Ag2AlBa (R-3m, #166) was studied in r2SCAN, where its states at the Fermi level equals 0.50 per eV per atom.
TaV6W5 (Immm, #71) was studied in r2SCAN, where its states at the Fermi level equals 0.98 per eV per atom.
AgB3Ir4 (Pmmm, #47) was studied in r2SCAN, where its states at the Fermi level equals 0.33 per eV per atom.
Within r2SCAN, Ag2BaIn9 (P6/mmm, #191) is found to have a states at the Fermi level of 0.48 per eV per atom.
Within r2SCAN, AgZnAl6 (Amm2) is found to have a states at the Fermi level of 0.36 per eV per atom.
Within r2SCAN, La4Pd3Ru (Pmm2, #25) is found to have a states at the Fermi level of 0.63 per eV per atom.
HoRh3Si2 (P6/mmm, #191) was studied in r2SCAN, where its states at the Fermi level equals 0.24 per eV per atom.
Bi3La8SeTe4 (R-3m, #166) was studied in r²SCAN+rVV10, where its states at the Fermi level equals 0.45 per eV per atom.
In2ScTe4Tm (P2/m, #10) was studied in r²SCAN+rVV10, where its states at the Fermi level equals 0.074 per eV per atom.
Within r2SCAN, CaSe4Y3 (Cmmm, #65) is found to have a states at the Fermi level of 0.43 per eV per atom.
Within r2SCAN, G-phase Ge7Ni16Zr6 is found to have a states at the Fermi level of 0.58 per eV per atom.
GaLa2Ru2 (C2/c, #15) was studied in r2SCAN, where its states at the Fermi level equals 0.41 per eV per atom.
Within r2SCAN, Pd6Si6Sr (Ibam, #72) is found to have a states at the Fermi level of 0.27 per eV per atom.
Within r2SCAN, Ca2PdSi3 (P6/mmm, #191) is found to have a states at the Fermi level of 0.23 per eV per atom.
ScZrNiPt (F-43m) was studied in r2SCAN, where its states at the Fermi level equals 0.77 per eV per atom.
Ga3Nd5 (I4/mcm, #140) was studied in r2SCAN, where its states at the Fermi level equals 0.99 per eV per atom.
Cu2P4Sr3 (C2/m, #12) was studied in r2SCAN, where its states at the Fermi level equals 0.12 per eV per atom.
Cu2Hf3Ti (P4mm, #99) was studied in r2SCAN, where its states at the Fermi level equals 0.49 per eV per atom.
Within r2SCAN, Ga3MgPd4 (R-3m, #166) is found to have a states at the Fermi level of 0.30 per eV per atom.
Within r2SCAN, EuOsRhSi2 (I-4m2, #119) is found to have a states at the Fermi level of 0.62 per eV per atom.
Sn3Sr2 (Immm, #71) was studied in r2SCAN, where its states at the Fermi level equals 0.47 per eV per atom.
Nb5Rh4Pd (P4/mmm) was studied in r2SCAN, where its states at the Fermi level equals 0.80 per eV per atom.
Ga2Sn3Sr2 (Cmcm, #63) was studied in r2SCAN, where its states at the Fermi level equals 0.43 per eV per atom.
Ru2YZn20 (Fd-3m, #227) was studied in r2SCAN, where its states at the Fermi level equals 0.30 per eV per atom.
Al2BaMg2 (I4/mmm, #139) was studied in r2SCAN, where its states at the Fermi level equals 0.46 per eV per atom.
Within r²SCAN+rVV10, Bi4HfZr (I422, #97) is found to have a states at the Fermi level of 0.23 per eV per atom.
Within r2SCAN, CuPd6Pt (P4/mmm, #123) is found to have a states at the Fermi level of 1.22 per eV per atom.
AgAuLa4N (Cmcm, #63) was studied in r2SCAN, where its states at the Fermi level equals 0.94 per eV per atom.
NiSc6Te2 (P-62m, #189) was studied in r2SCAN, where its states at the Fermi level equals 1.08 per eV per atom.
Within r2SCAN, GeRu6V5 (P2/m, #10) is found to have a states at the Fermi level of 0.50 per eV per atom.
Within r2SCAN, Ga3LaMg9 (C2/m, #12) is found to have a states at the Fermi level of 0.35 per eV per atom.
AuBa2In4Pd (Amm2, #38) was studied in r2SCAN, where its states at the Fermi level equals 0.52 per eV per atom.